DFT results

With HSEsol, we obtain for a Mn atom occupying a Co lattice site (Mn<sub>Co</sub>) in Mg<sub>4</sub>Co [No. 15] (1 of 6 replaced) an electronic density of states near the Fermi level (within about 0.4 eV) of 0.329 states/eV per atom, a spin polarization near the Fermi level of -11.18 %, a net magnetic moment of the simulation cell (spin only) of 11.37 μB and a maximum atom-resolved spin moment of 4.055 μB.
With SOGGA, we obtain for RuPt<sub>4</sub>Cu<sub>2</sub>Al [No. 123] an electronic density of states near the Fermi level (within about 0.4 eV) of 0.967 states/eV per atom.
With GAM, we obtain for a (100) film of Pd2Zn5 (about 13 Å thick, with Li for the outermost Zn) an electronic density of states near the Fermi level (within about 0.2 eV) of 0.329 states/eV per atom.
Calculations on Ce<sub>2</sub>SO<sub>3</sub> [No. 224] with PBEsol (remark: doubtful: the cell and its end members may not have kept one structure) yield a CeO<sub>2</sub>–CeS<sub>2</sub> mixing energy (Fm-3m endmembers as reference) of 418.7 meV/atom.
Calculations on LiH<sub>3</sub>S<sub>2</sub> [No. 12] with r2SCAN+D3(BJ) yield an atomic volume of 15.9 A^3/atom.
Calculations on Co<sub>3</sub>Ru<sub>3</sub>Ge<sub>2</sub>Si [No. 189] with optB88-vdW (remark: doubtful: it includes the strain energy of another functional's geometry) yield a formation enthalpy of -0.06 eV/atom.
Calculations on neutral O in an interstitial position (O<sub>i</sub>) in magnesium indium selenide [No. 111] (28-atom host supercell, chemical potentials taken from the elemental phases) with HSE06 (remark: doubtful: it includes the strain energy of another functional's geometry) yield a defect formation energy of -0.39 eV.
With PBEsol, we obtain for In2TeSe [R-3m] a formation enthalpy of -0.35 eV/atom.